Computed values

r2SCAN predicts that SrMgAu2In (space group I-4m2) has a shear modulus of 18.4 GPa, a Young's modulus of 50.5 GPa, a Poisson ratio (ν) of 0.37, a ρ of 8.54 g/cc, a bulk modulus of elasticity of 62.5 GPa and a universal elastic anisotropy (A$_{U}$) of 0.73.